crystal & space group & theory & result \\
\hline
α-KAlH$_4$ & - & r²SCAN+rVV10 & net moment 0.0 μB/atom \\
Nb1 O5 Sb1 & P2$_1$/c & HSE06 & energy of formation -2.0 eV/atom \\